formula  space group  functional  remark  result
SnGe2Si  I-42d  Boltzmann equation in the hybrid HSE06  -  lattice thermal conductivity anisotropy ratio κ_max/κ_min at 300 K (BTE, HSE06) 1.16; κ_L along the lowest-κ direction at 300 K (HSE06, BTE) 27.20 W/m-K; HSE06 average phonon linewidth-to-frequency ratio at 300 K 0.2 %; mean phonon thermal conductivity at 300 K from Boltzmann transport with the HSE06 hybrid functional 30.04 W/m-K
LiVRuSi  P4/nmm, no. 129  Boltzmann equation in the hybrid HSE06  without scattering by electrons  lattice thermal conductivity anisotropy ratio κ_max/κ_min at 300 K (BTE, HSE06) 4.88; κ_L along the lowest-κ direction at 300 K (HSE06, BTE) 4.46 W/m-K; κ_l,avg (HSE06, T = 300 K) 16.0 W/m-K
ZnMnS2  Pna2_1, no. 33  Boltzmann equation in the hybrid HSE06  without scattering by spins  lattice thermal conductivity anisotropy ratio κ_max/κ_min at 300 K (BTE, HSE06) 1.03; phonon thermal conductivity κ_ph at 300 K in the direction of poorest heat conduction, calculated with HSE06 21.1 W/m-K; mean phonon thermal conductivity at 300 K from Boltzmann transport with the HSE06 hybrid functional 21.35 W/m-K
CaTi2O4  Cmcm, no. 63  Boltzmann equation in the hybrid HSE06  without scattering by spins  lattice thermal conductivity anisotropy ratio κ_max/κ_min at 300 K (BTE, HSE06) 1.27; κ_L along the lowest-κ direction at 300 K (HSE06, BTE) 10.62 W/m-K; mean phonon thermal conductivity at 300 K from Boltzmann transport with the HSE06 hybrid functional 11.68 W/m-K
Eu2BN2Br  R-3m, no. 166  Boltzmann equation in the hybrid HSE06  without scattering by spins  lattice thermal conductivity anisotropy ratio κ_max/κ_min at 300 K (BTE, HSE06) 2.02; κ_L along the lowest-κ direction at 300 K (HSE06, BTE) 2.81 W/m-K; κ_l,avg (HSE06, T = 300 K) 4.7 W/m-K
BeZnGe2As4  I-42m, no. 121  Boltzmann equation in the hybrid HSE06  k-mesh untested  lattice thermal conductivity anisotropy ratio κ_max/κ_min at 300 K (BTE, HSE06) 1.32; κ_L along the lowest-κ direction at 300 K (HSE06, BTE) 24.62 W/m-K; mean phonon thermal conductivity at 300 K from Boltzmann transport with the HSE06 hybrid functional 29.84 W/m-K
NiGeO3  R-3, no. 148  Boltzmann equation in the hybrid HSE06  without scattering by spins  lattice thermal conductivity anisotropy ratio κ_max/κ_min at 300 K (BTE, HSE06) 1.13; κ_L along the lowest-κ direction at 300 K (HSE06, BTE) 15.58 W/m-K; mean phonon thermal conductivity at 300 K from Boltzmann transport with the HSE06 hybrid functional 16.94 W/m-K
NiV2O6  P-1, no. 2  Boltzmann equation in the hybrid HSE06  without scattering by spins  lattice thermal conductivity anisotropy ratio κ_max/κ_min at 300 K (BTE, HSE06) 1.70; κ_L along the lowest-κ direction at 300 K (HSE06, BTE) 3.25 W/m-K; κ_l,avg (HSE06, T = 300 K) 4.45 W/m-K
SrV2O5  Pmmn  Boltzmann equation in the hybrid HSE06  without scattering by spins  lattice thermal conductivity anisotropy ratio κ_max/κ_min at 300 K (BTE, HSE06) 2.11; κ_L along the lowest-κ direction at 300 K (HSE06, BTE) 4.08 W/m-K; κ_l,avg (HSE06, T = 300 K) 6.39 W/m-K
GdCuO2  I4_1/amd, no. 141  Boltzmann equation in the hybrid HSE06  without scattering by spins  lattice thermal conductivity anisotropy ratio κ_max/κ_min at 300 K (BTE, HSE06) 1.75; phonon thermal conductivity κ_ph at 300 K in the direction of poorest heat conduction, calculated with HSE06 4.50 W/m-K; mean phonon thermal conductivity at 300 K from Boltzmann transport with the HSE06 hybrid functional 6.78 W/m-K
ZnNi9O10  P-1, no. 2  Boltzmann equation in the hybrid HSE06  without scattering by spins  lattice thermal conductivity anisotropy ratio κ_max/κ_min at 300 K (BTE, HSE06) 1.14; κ_L along the lowest-κ direction at 300 K (HSE06, BTE) 18.70 W/m-K; κ_l,avg (HSE06, T = 300 K) 20.14 W/m-K
B4As3P  I-42m, no. 121  Boltzmann equation in the hybrid HSE06  -  lattice thermal conductivity anisotropy ratio κ_max/κ_min at 300 K (BTE, HSE06) 1.43; κ_L along the lowest-κ direction at 300 K (HSE06, BTE) 253.10 W/m-K; average fractional linewidth Γ/ω at T = 300 K from the HSE06 phonon BTE 0.10 %; κ_l,avg (HSE06, T = 300 K) 325.5 W/m-K
VS  P6_3/mmc, no. 194  Boltzmann equation in the hybrid HSE06  without scattering by spins  lattice thermal conductivity anisotropy ratio κ_max/κ_min at 300 K (BTE, HSE06) 1.13; κ_L along the lowest-κ direction at 300 K (HSE06, BTE) 24.04 W/m-K; κ_l,avg (HSE06, T = 300 K) 25.1 W/m-K
Lu3Cu6ScIn2O12  C2/m, no. 12  Boltzmann equation in the hybrid HSE06  -  lattice thermal conductivity anisotropy ratio κ_max/κ_min at 300 K (BTE, HSE06) 1.50; κ_L along the lowest-κ direction at 300 K (HSE06, BTE) 12.10 W/m-K; average fractional linewidth Γ/ω at T = 300 K from the HSE06 phonon BTE 1.50 %; mean phonon thermal conductivity at 300 K from Boltzmann transport with the HSE06 hybrid functional 14.72 W/m-K; average lattice thermal conductivity at 300 K for a grain size of 50 nm (HSE06) 4.6 W/m-K
güggenite (Cu2MgO3)  -  Boltzmann equation in the hybrid HSE06  without scattering by spins  lattice thermal conductivity anisotropy ratio κ_max/κ_min at 300 K (BTE, HSE06) 1.75; κ_L along the lowest-κ direction at 300 K (HSE06, BTE) 12.60 W/m-K; mean phonon thermal conductivity at 300 K from Boltzmann transport with the HSE06 hybrid functional 17.06 W/m-K
TaV2O6  P1  Boltzmann equation in the hybrid HSE06  without scattering by spins  lattice thermal conductivity anisotropy ratio κ_max/κ_min at 300 K (BTE, HSE06) 1.28; κ_L along the lowest-κ direction at 300 K (HSE06, BTE) 8.86 W/m-K; mean phonon thermal conductivity at 300 K from Boltzmann transport with the HSE06 hybrid functional 10.21 W/m-K